DFT results

Sr2MgBN3 (P4/mmm)
functional: MACE-MPA-0 (machine-learned potential)
lowest optical-branch frequency at the BZ center (negative for an imaginary mode): -219.1 cm⁻¹

monoclinic YI3O9 (P2_1/c, monoclinic)
functional: DFT (r2SCAN)
Debye temperature from elastic wave velocities: 289.5 K

monoclinic Sr2LuAsO6 (C2/m, monoclinic), lattice fixed to that of Sr2LuSbO6
functional: DFT (PBEsol)
K0: 106 GPa

orthorhombic CS2 (Pbcn, orthorhombic)
functional: DFT-LDA
electron effective mass m*: 0.99 mₑ

Pd5Al2 (C2/c)
functional: DFT (r2SCAN)
volume per atom: 15 Å³ per atom

tetragonal CoPdSi2 (P4mm, tetragonal)
functional: DFT-LDA
remark: without LO-TO splitting
highest-frequency Γ mode without LO–TO splitting: 394 cm⁻¹

hexagonal ordered Hf0.5Zr0.5 (P-6m2, hexagonal), +2% (0001) biaxial strain
functional: DFT (PBEsol)
volume per atom: 23 Å³ per atom

orthorhombic KBa2BiO5 (Immm, orthorhombic), -1% (010) biaxial strain
functional: hybrid DFT (HSE06)
calculated min. direct gap: 3.200 eV
E_strain: 2.088 meV/atom
⟨σ∥⟩ (tension positive): -1.807 GPa